Calculated properties

Formula & Space group & Case & Theory & Remark & Result \\
\hline
α-NaFeO2-type SrHfN$_2$ & - & Hf$_{\mathrm{i}}$ & r2SCAN with HSE06 band edges & further charges may be stable & transition level above valence band (+4/+3) 1.17 eV; transition level below conduction band (+4/+3) 0.02 eV; transition level above valence band (+3/+2) 1.18 eV; transition level below conduction band (+3/+2) 0.01 eV; transition level above valence band (+2/+1) 1.19 eV; transition level below conduction band (+2/+1) 0.00 eV \\
tri-α-PbO2-type ZnTa$_2$O$_6$ & - & Ta$_{\mathrm{Zn}}$ & DD-RSH-CAM & - & transition level above valence band (+3/+1) 4.77 eV; transition level below conduction band (+3/+1) 0.99 eV \\
tetragonal Mg$_2$CdZn$_2$Te$_5$ & I-4m2, no. 119 & F$_{\mathrm{Te}}$, Wyck. 4f, x/a = 0, y/b = 0.5, z/c = 0.65 & HSE06 & - & transition level above valence band (+1/-1) 1.80 eV; transition level below conduction band (+1/-1) 0.52 eV \\
vacancy-ordered double perovskite Cs$_2$TeI$_6$ & - & H$_{\mathrm{i}}$ & DD-RSH-CAM & further charges may be stable & transition level above valence band (+1/0) 1.46 eV; transition level below conduction band (+1/0) 0.80 eV; transition level above valence band (0/-1) 2.00 eV; transition level below conduction band (0/-1) 0.26 eV \\
tetragonal rutile SnO$_2$ & - & O$_{\mathrm{i}}$ & r2SCAN with HSE06 band edges & - & transition level above valence band (+2/+1) 0.22 eV; transition level below conduction band (+2/+1) 2.62 eV; transition level above valence band (+1/0) 0.78 eV; transition level below conduction band (+1/0) 2.06 eV \\
cubic diamond (C) & - & Se$_{\mathrm{C}}$ & r2SCAN with HSE06 band edges & - & transition level above valence band (+2/+1) 2.85 eV; transition level below conduction band (+2/+1) 2.45 eV; transition level above valence band (+1/0) 3.92 eV; transition level below conduction band (+1/0) 1.38 eV; transition level above valence band (0/-1) 4.99 eV; transition level below conduction band (0/-1) 0.31 eV \\
monoclinic ordered In$_{0.25}$Al$_{0.75}$N & Cm, no. 8 & Mg$_{\mathrm{In}}$ & DD-RSH-CAM & further charges may be stable & transition level above valence band (0/-1) 1.01 eV; transition level below conduction band (0/-1) 3.08 eV \\
TiSnO4 & Cm & Fe on Sn's site, site 2a at 0.68 0 0.65 & HSE06 & - & transition level above valence band (-1/-2) 3.01 eV; transition level below conduction band (-1/-2) 0.66 eV \\
4H-SiC & P6$_3$mc, no. 186 & (Ga$_{\mathrm{Si}}$–Ge$_{\mathrm{Si}}$) defect complex & HSE06 & Ga_Si–Ge_Si(+1) may not be converged; at or just beyond a band edge in HSE06 & transition level above valence band (+1/0) -0.06 eV; transition level below conduction band (+1/0) 3.20 eV \\
trigonal PbAs$_2$O$_6$ & P-31m, no. 162 & C$_{\mathrm{O}}$ & r2SCAN with HSE06 band edges & further charges may be stable & transition level above valence band (+2/0) 1.65 eV; transition level below conduction band (+2/0) 2.21 eV; transition level above valence band (0/-2) 2.75 eV; transition level below conduction band (0/-2) 1.11 eV \\
tetragonal AgCd$_2$GaSe$_4$ & I-42m, no. 121 & In$_{\mathrm{Cd}}$ & r2SCAN+rVV10 with HSE06 band edges & - & transition level above valence band (+1/0) 1.43 eV; transition level below conduction band (+1/0) 0.01 eV \\
orthorhombic Mg$_2$(BO$_3$)F & Pnma, no. 62 & H$_{\mathrm{i}}$ & r2SCAN with HSE06 band edges & - & transition level above valence band (+1/-1) 4.15 eV; transition level below conduction band (+1/-1) 2.39 eV \\